Simulation summary

* zinc-blende GaSb [F-43m]: LDA atomic volume 28.2 Å³ per atom
* Nb11Ru [Immm, No. 71], -3% [010] uniaxial strain: r2SCAN lattice constant a 4.709 Å, unit cell dimension b 6.359 Å, c lattice constant 13.90 Å, D_calc 8.957 g/cm³, mean NN distance 2.783 Å, shortest Nb–neighbor distance in the first coordination shell 2.762 Å
* Fe5Ga [P4/mmm]: r2SCAN incompressibility 158 GPa
* NaZnBi [P4/nmm, No. 129]: PET-MAD-S 1.6 (machine-learned potential) atomic volume 25.7 Å³ per atom
* BaAg2SiO3Se [Cmm2, No. 35], biaxial ε∥ = -1%, (100) plane: PBEsol calculated direct band gap 0.462 eV
* Mo2RhNi [Pmmn, No. 59]: PBEsol incompressibility 280 GPa
* TaSi4C5 [P3m1, No. 156]: HSE06 DOS near EF (about ±0.2 eV) 0.176 states/eV per atom
* chlorine azide (N3Cl) [Cmc2_1, No. 36], at 4 gigapascals: HSE06+BSE EB of the lowest-lying direct exciton 2.545 eV, E_opt (first bright exciton) 2.826 eV
* Li2CdGeSe2Te2 [Fmm2, No. 42]: PBEsol (remark: doubtful) mh* (harmonic average over directions) 0.699 mₑ
* LiSeAsS [Cm, No. 8], biaxial ε∥ = +0.5%, (100) plane: MN12-SX calculated direct band gap 1.066 eV, median of the optical transition energies 1.728 eV
* La2NiVO6 [R-3, No. 148], at 1.5 gigapascals: HSE06 largest local spin magnetic moment μ_spin 1.697 μB
* TaSiC2 [P3m1, No. 156], +1.6% (0001) biaxial strain, out-of-plane dimension fixed: r2SCAN DOS near EF (about ±0.4 eV) 0.297 states/eV per atom, energy relative to the unstrained structure 9.637 meV/atom, average in-plane stress (σxx + σyy)/2 (tensile > 0) 7.673 GPa
* Pt4Ag2Se3S3 [P3m1, No. 156]: MACE-MPA-0 (machine-learned potential) formation enthalpy -0.31 eV per atom
* Cu3W13 [Amm2, No. 38]: r2SCAN+SOC formation enthalpy 0.28 eV per atom
* Cu4Co8Sn3Si [R-3m, No. 166], at 4 gigapascals: vdW-DF2 spin polarisation of the electronic states near the Fermi level -2.19 %, largest local spin magnetic moment μ_spin 0.130 μB
* AlGa3Sn4Te4 [Pm]: r2SCAN+rVV10 lattice constant a 7.437 Å, unit cell dimension b 4.295 Å, c lattice constant 12.36 Å, D_calc 5.244 g/cm³, mean NN distance 2.652 Å, β angle of the conventional unit cell 101.6 deg